Crystal; Case; Theory; Shortest F-Zr bond length between adsorbate and surface [Å]; Largest change in S-F bond length on adsorption [Å]
SF6 adsorbed on bare monoclinic ZrO2(-111); coverage 0.75 per nm², intact; r2SCAN+rVV10; 2.68; 0.024